Computed values

- BaReN3 (barium rhenium nitride) (space group C2/c): r2SCAN+SOC spin-splitting energy ΔE (VB) 0.00 meV, valence-band spin-splitting coefficient α 0.00 eV Å, conduction-electron spin splitting 0.00 meV, conduction-band spin-splitting constant α 0.00 eV Å
- Ni8Ir2Ge (nickel iridium germanide) (space group C2/m): DFT-r2SCAN ΔEf -0.06 eV atom⁻¹
- NbCo2Ir intermetallic (space group P4/mmm): DFT-r2SCAN average partial charge on niobium by Bader partitioning 1.39 e, average partial charge on cobalt by Bader partitioning -0.12 e, average partial charge on iridium by Bader partitioning -1.14 e
- Cs2NaSmI6 (cesium sodium samarium iodide) (space group Fm-3m): r2SCAN+rVV10 max. NQR freq. (I) 56.6 MHz